r2SCAN run on Al3HfIr2NiZr2 [Amm2] finished: reflectance (450 nm) = 52 %, reflectance (550 nm) = 55 %, reflectance (633 nm) = 53 %, reflectance (650 nm) = 53 %
r2SCAN run on AlCuPd4 [Cmmm] finished: reflectance (450 nm) = 53 %, reflectance (550 nm) = 59 %, reflectance (633 nm) = 64 %, reflectance (650 nm) = 64 %
r2SCAN run on Mg5ZnIn2 [I4/mmm] finished: reflectance (450 nm) = 87 %, reflectance (550 nm) = 88 %, reflectance (633 nm) = 88 %, reflectance (650 nm) = 88 %
r2SCAN run on Sc4Ir2PdGa [R-3m] finished: reflectance (450 nm) = 33 %, reflectance (550 nm) = 35 %, reflectance (633 nm) = 44 %, reflectance (650 nm) = 47 %
r2SCAN run on Co3Ta4 [P6/mmm] finished: reflectance (450 nm) = 62 %, reflectance (550 nm) = 59 %, reflectance (633 nm) = 60 %, reflectance (650 nm) = 61 %
r2SCAN run on Sc2NiRu5B2 [P4/mbm] finished: reflectance (450 nm) = 50 %, reflectance (550 nm) = 56 %, reflectance (633 nm) = 67 %, reflectance (650 nm) = 68 %
r2SCAN run on AgGa4Zn4 [I4/mmm] finished: reflectance (450 nm) = 88 %, reflectance (550 nm) = 86 %, reflectance (633 nm) = 86 %, reflectance (650 nm) = 86 %
r2SCAN run on TaZr2 [Cm] finished: reflectance (450 nm) = 49 %, reflectance (550 nm) = 52 %, reflectance (633 nm) = 59 %, reflectance (650 nm) = 60 %